Relaxed structures from a DFT study of the reaction Me* + H* → CH4 (ligand's removal by adsorbed hydrogen; following CH4 → Me* + H*) on bare Pt(111)

They can include metastable forms and reference structures, such as a clean host or a free molecule. Learned potentials proposed many of the starting structures, and made any amorphous part.

A slab (CH4Pt64), relaxed in r2SCAN+rVV10 with the first 32 atoms held:
69
Lattice="11.1024 0 0 -5.5512 9.615 0 0 0 22.5" pbc="T T F"
Pt 0 1.603 6
Pt 2.776 1.603 6
Pt 5.551 1.603 6
Pt 8.327 1.603 6
Pt -1.388 4.006 6
Pt 1.388 4.006 6
Pt 4.163 4.006 6
Pt 6.939 4.006 6
Pt -2.776 6.41 6
Pt 0 6.41 6
Pt 2.776 6.41 6
Pt 5.551 6.41 6
Pt -4.163 8.814 6
Pt -1.388 8.814 6
Pt 1.388 8.814 6
Pt 4.163 8.814 6
Pt 1.388 0.801 8.266
Pt 4.163 0.801 8.266
Pt 6.939 0.801 8.266
Pt 9.715 0.801 8.266
Pt 0 3.205 8.266
Pt 2.776 3.205 8.266
Pt 5.551 3.205 8.266
Pt 8.327 3.205 8.266
Pt -1.388 5.609 8.266
Pt 1.388 5.609 8.266
Pt 4.163 5.609 8.266
Pt 6.939 5.609 8.266
Pt -2.776 8.012 8.266
Pt 0 8.012 8.266
Pt 2.776 8.012 8.266
Pt 5.551 8.012 8.266
Pt 2.777 0 10.504
Pt 5.557 0.006 10.521
Pt 8.32 0.006 10.521
Pt 11.101 -0.001 10.504
Pt 1.387 2.406 10.503
Pt 4.174 2.398 10.514
Pt 9.703 2.398 10.514
Pt -0.006 4.807 10.501
Pt 2.781 4.808 10.501
Pt 5.568 4.795 10.539
Pt 8.309 4.795 10.539
Pt -1.39 7.206 10.501
Pt 1.388 7.223 10.512
Pt 4.165 7.205 10.501
Pt 6.939 7.209 10.507
Pt 6.939 2.419 10.557
Pt 0.006 1.603 12.786
Pt 2.768 1.604 12.786
Pt 5.51 1.62 12.828
Pt 8.366 1.619 12.829
Pt -1.378 4.012 12.786
Pt 1.387 4.006 12.785
Pt 4.152 4.013 12.786
Pt -2.768 6.414 12.787
Pt -0.001 6.405 12.787
Pt 2.775 6.405 12.788
Pt 5.543 6.414 12.787
Pt -4.164 8.813 12.789
Pt -1.411 8.801 12.782
Pt 1.387 8.766 12.833
Pt 4.186 8.801 12.783
Pt 6.938 4.04 12.988
H 6.943 0.784 13.674
C 6.939 4.073 15.043
H 6.932 3.042 15.395
H 6.046 4.602 15.374
H 7.841 4.589 15.373

A slab (CH4Pt64), relaxed in r2SCAN+rVV10 with the first 32 atoms held:
69
Lattice="11.1024 0 0 -5.5512 9.615 0 0 0 22.5" pbc="T T F"
Pt 0 1.603 6
Pt 2.776 1.603 6
Pt 5.551 1.603 6
Pt 8.327 1.603 6
Pt -1.388 4.006 6
Pt 1.388 4.006 6
Pt 4.163 4.006 6
Pt 6.939 4.006 6
Pt -2.776 6.41 6
Pt 0 6.41 6
Pt 2.776 6.41 6
Pt 5.551 6.41 6
Pt -4.163 8.814 6
Pt -1.388 8.814 6
Pt 1.388 8.814 6
Pt 4.163 8.814 6
Pt 1.388 0.801 8.266
Pt 4.163 0.801 8.266
Pt 6.939 0.801 8.266
Pt 9.715 0.801 8.266
Pt 0 3.205 8.266
Pt 2.776 3.205 8.266
Pt 5.551 3.205 8.266
Pt 8.327 3.205 8.266
Pt -1.388 5.609 8.266
Pt 1.388 5.609 8.266
Pt 4.163 5.609 8.266
Pt 6.939 5.609 8.266
Pt -2.776 8.012 8.266
Pt 0 8.012 8.266
Pt 2.776 8.012 8.266
Pt 5.551 8.012 8.266
Pt -0.001 0.001 10.504
Pt 2.777 0.001 10.504
Pt 5.557 0.007 10.521
Pt 8.32 0.007 10.521
Pt 1.387 2.406 10.503
Pt 4.174 2.399 10.514
Pt 9.703 2.398 10.514
Pt -0.005 4.808 10.501
Pt 2.781 4.808 10.501
Pt 5.568 4.796 10.539
Pt 8.31 4.796 10.539
Pt -4.163 7.21 10.508
Pt -1.39 7.206 10.502
Pt 1.388 7.224 10.512
Pt 4.165 7.206 10.501
Pt 6.939 2.42 10.557
Pt 0.007 1.605 12.787
Pt 2.768 1.605 12.787
Pt 5.51 1.619 12.826
Pt 8.366 1.621 12.83
Pt -1.376 4.013 12.784
Pt 1.388 4.008 12.786
Pt 4.153 4.015 12.787
Pt -2.768 6.415 12.788
Pt 0 6.406 12.787
Pt 2.775 6.407 12.788
Pt 5.543 6.417 12.785
Pt -4.164 8.816 12.789
Pt -1.412 8.802 12.783
Pt 1.387 8.768 12.833
Pt 4.186 8.803 12.783
Pt 6.939 4.041 12.987
H 6.941 0.784 13.675
C 6.939 4.069 15.043
H 6.45 3.159 15.39
H 7.975 4.107 15.379
H 6.392 4.952 15.371

A slab (CH4Pt64), relaxed in r2SCAN+rVV10 with the first 32 atoms held:
69
Lattice="11.1024 0 0 -5.5512 9.615 0 0 0 22.5" pbc="T T F"
Pt 0 1.603 6
Pt 2.776 1.603 6
Pt 5.551 1.603 6
Pt 8.327 1.603 6
Pt -1.388 4.006 6
Pt 1.388 4.006 6
Pt 4.163 4.006 6
Pt 6.939 4.006 6
Pt -2.776 6.41 6
Pt 0 6.41 6
Pt 2.776 6.41 6
Pt 5.551 6.41 6
Pt -4.163 8.814 6
Pt -1.388 8.814 6
Pt 1.388 8.814 6
Pt 4.163 8.814 6
Pt 1.388 0.801 8.266
Pt 4.163 0.801 8.266
Pt 6.939 0.801 8.266
Pt 9.715 0.801 8.266
Pt 0 3.205 8.266
Pt 2.776 3.205 8.266
Pt 5.551 3.205 8.266
Pt 8.327 3.205 8.266
Pt -1.388 5.609 8.266
Pt 1.388 5.609 8.266
Pt 4.163 5.609 8.266
Pt 6.939 5.609 8.266
Pt -2.776 8.012 8.266
Pt 0 8.012 8.266
Pt 2.776 8.012 8.266
Pt 5.551 8.012 8.266
Pt 5.552 0 10.504
Pt -1.386 2.401 10.504
Pt 1.394 2.4 10.507
Pt 4.171 2.407 10.502
Pt 6.941 2.426 10.518
Pt 0.004 4.807 10.504
Pt 2.783 4.807 10.505
Pt 8.324 4.809 10.532
Pt -1.406 7.199 10.518
Pt 1.391 7.211 10.499
Pt 4.184 7.2 10.53
Pt -5.547 9.609 10.505
Pt -2.775 9.607 10.502
Pt 2.778 9.613 10.499
Pt 5.561 4.824 10.558
Pt 6.93 7.194 10.557
Pt 0.014 1.592 12.787
Pt 2.79 1.594 12.786
Pt 5.562 1.6 12.785
Pt 8.337 1.582 12.783
Pt -1.337 3.976 12.784
Pt 1.405 4 12.787
Pt 4.165 3.991 12.785
Pt 0.023 6.41 12.783
Pt 2.773 6.41 12.782
Pt -4.149 8.82 12.785
Pt -1.38 8.804 12.785
Pt 1.39 8.812 12.787
Pt 4.163 8.817 12.781
Pt 6.95 3.973 12.866
Pt -2.741 6.416 12.865
Pt 5.515 6.431 12.985
H 7.79 5.118 13.877
C 5.417 6.488 15.039
H 4.519 7.028 15.336
H 5.387 5.458 15.393
H 6.312 6.998 15.394

A slab (CH4Pt64), relaxed in r2SCAN+rVV10 with the first 32 atoms held:
69
Lattice="11.1024 0 0 -5.5512 9.615 0 0 0 22.5" pbc="T T F"
Pt 0 1.602 6
Pt 2.776 1.602 6
Pt 5.551 1.602 6
Pt 8.327 1.602 6
Pt -1.388 4.006 6
Pt 1.388 4.006 6
Pt 4.163 4.006 6
Pt 6.939 4.006 6
Pt -2.776 6.41 6
Pt 0 6.41 6
Pt 2.776 6.41 6
Pt 5.551 6.41 6
Pt -4.163 8.814 6
Pt -1.388 8.814 6
Pt 1.388 8.814 6
Pt 4.163 8.814 6
Pt 1.388 0.801 8.266
Pt 4.163 0.801 8.266
Pt 6.939 0.801 8.266
Pt 9.715 0.801 8.266
Pt 0 3.205 8.266
Pt 2.776 3.205 8.266
Pt 5.551 3.205 8.266
Pt 8.327 3.205 8.266
Pt -1.388 5.609 8.266
Pt 1.388 5.609 8.266
Pt 4.163 5.609 8.266
Pt 6.939 5.609 8.266
Pt -2.776 8.012 8.266
Pt 0 8.012 8.266
Pt 2.776 8.012 8.266
Pt 5.551 8.012 8.266
Pt 5.555 0.004 10.5
Pt 8.324 0.005 10.501
Pt -1.389 2.416 10.513
Pt 1.387 2.405 10.503
Pt 4.165 2.405 10.507
Pt 6.942 2.424 10.538
Pt -0.008 4.81 10.52
Pt 2.782 4.809 10.501
Pt 5.57 4.799 10.538
Pt -4.153 7.204 10.514
Pt -1.39 7.202 10.521
Pt 1.377 7.205 10.512
Pt 4.166 7.207 10.501
Pt -2.775 9.613 10.504
Pt 5.549 9.613 10.503
Pt 8.313 4.8 10.556
Pt 0.003 1.595 12.785
Pt 2.775 1.602 12.788
Pt 5.551 1.593 12.784
Pt 8.326 1.59 12.786
Pt -1.381 3.963 12.825
Pt 1.411 3.993 12.781
Pt 4.157 4.011 12.787
Pt -2.81 6.436 12.829
Pt 0.041 6.433 12.833
Pt 2.78 6.413 12.787
Pt 5.54 6.417 12.783
Pt -4.168 8.819 12.786
Pt -1.389 8.839 12.782
Pt 1.392 8.816 12.787
Pt 4.163 8.814 12.785
Pt 6.911 3.989 12.986
H -1.374 5.618 13.674
C 6.884 3.976 15.041
H 6.39 3.061 15.369
H 7.915 4.005 15.39
H 6.334 4.855 15.376

A slab (CH4Pt64), relaxed in r2SCAN+rVV10 with the first 32 atoms held:
69
Lattice="11.1024 0 0 -5.5512 9.615 0 0 0 25" pbc="T T F"
Pt 0 1.603 6
Pt 2.776 1.603 6
Pt 5.551 1.603 6
Pt 8.327 1.603 6
Pt -1.388 4.006 6
Pt 1.388 4.006 6
Pt 4.163 4.006 6
Pt 6.939 4.006 6
Pt -2.776 6.41 6
Pt 0 6.41 6
Pt 2.776 6.41 6
Pt 5.551 6.41 6
Pt -4.163 8.814 6
Pt -1.388 8.814 6
Pt 1.388 8.814 6
Pt 4.163 8.814 6
Pt 1.388 0.801 8.266
Pt 4.163 0.801 8.266
Pt 6.939 0.801 8.266
Pt 9.715 0.801 8.266
Pt 0 3.205 8.266
Pt 2.776 3.205 8.266
Pt 5.551 3.205 8.266
Pt 8.327 3.205 8.266
Pt -1.388 5.609 8.266
Pt 1.388 5.609 8.266
Pt 4.163 5.609 8.266
Pt 6.939 5.609 8.266
Pt -2.776 8.012 8.266
Pt 0 8.012 8.266
Pt 2.776 8.012 8.266
Pt 5.551 8.012 8.266
Pt 2.777 0.001 10.504
Pt 5.557 0.006 10.52
Pt 8.32 0.007 10.521
Pt 11.101 0 10.504
Pt 1.387 2.406 10.503
Pt 4.174 2.399 10.514
Pt 9.703 2.398 10.514
Pt -0.005 4.808 10.501
Pt 2.781 4.808 10.502
Pt 5.567 4.795 10.539
Pt 8.31 4.796 10.539
Pt -1.39 7.205 10.501
Pt 1.388 7.224 10.512
Pt 4.165 7.206 10.501
Pt 6.939 7.209 10.508
Pt 6.939 2.419 10.557
Pt 0.007 1.604 12.786
Pt 2.768 1.605 12.786
Pt 5.51 1.619 12.825
Pt 8.366 1.62 12.829
Pt -1.377 4.013 12.783
Pt 1.388 4.007 12.786
Pt 4.152 4.013 12.787
Pt -2.769 6.414 12.787
Pt 0 6.405 12.788
Pt 2.775 6.405 12.788
Pt 5.543 6.415 12.785
Pt -4.164 8.814 12.788
Pt -1.412 8.801 12.782
Pt 1.387 8.767 12.834
Pt 4.186 8.802 12.783
Pt 6.938 4.039 12.988
H 6.942 0.78 13.674
C 6.939 4.067 15.043
H 6.45 3.157 15.391
H 7.975 4.106 15.379
H 6.392 4.951 15.372

A slab (CH4Pt64), relaxed in r2SCAN+rVV10 with the first 32 atoms held:
69
Lattice="11.1024 0 0 -5.5512 9.615 0 0 0 25" pbc="T T F"
Pt 0 1.603 6
Pt 2.776 1.603 6
Pt 5.551 1.603 6
Pt 8.327 1.603 6
Pt -1.388 4.006 6
Pt 1.388 4.006 6
Pt 4.163 4.006 6
Pt 6.939 4.006 6
Pt -2.776 6.41 6
Pt 0 6.41 6
Pt 2.776 6.41 6
Pt 5.551 6.41 6
Pt -4.163 8.814 6
Pt -1.388 8.814 6
Pt 1.388 8.814 6
Pt 4.163 8.814 6
Pt 1.388 0.801 8.266
Pt 4.163 0.801 8.266
Pt 6.939 0.801 8.266
Pt 9.715 0.801 8.266
Pt 0 3.205 8.266
Pt 2.776 3.205 8.266
Pt 5.551 3.205 8.266
Pt 8.327 3.205 8.266
Pt -1.388 5.609 8.266
Pt 1.388 5.609 8.266
Pt 4.163 5.609 8.266
Pt 6.939 5.609 8.266
Pt -2.776 8.012 8.266
Pt 0 8.012 8.266
Pt 2.776 8.012 8.266
Pt 5.551 8.012 8.266
Pt -0.002 0.002 10.504
Pt 2.777 0.002 10.504
Pt 5.557 0.008 10.521
Pt 8.32 0.008 10.521
Pt 1.387 2.407 10.503
Pt 4.174 2.4 10.514
Pt 9.703 2.399 10.514
Pt -0.006 4.809 10.501
Pt 2.78 4.809 10.502
Pt 5.567 4.797 10.539
Pt 8.31 4.797 10.539
Pt -4.164 7.211 10.507
Pt -1.389 7.207 10.502
Pt 1.388 7.225 10.513
Pt 4.164 7.207 10.501
Pt 6.939 2.421 10.557
Pt 0.007 1.607 12.787
Pt 2.767 1.607 12.787
Pt 5.509 1.622 12.827
Pt 8.366 1.622 12.829
Pt -1.378 4.016 12.785
Pt 1.387 4.01 12.787
Pt 4.151 4.016 12.786
Pt -2.769 6.418 12.786
Pt -0.001 6.408 12.788
Pt 2.774 6.408 12.789
Pt 5.543 6.418 12.786
Pt -4.164 8.818 12.789
Pt -1.412 8.805 12.783
Pt 1.387 8.77 12.834
Pt 4.185 8.804 12.783
Pt 6.938 4.042 12.985
H 6.946 0.783 13.673
C 6.937 4.082 15.04
H 6.895 3.053 15.395
H 6.061 4.64 15.368
H 7.854 4.57 15.37
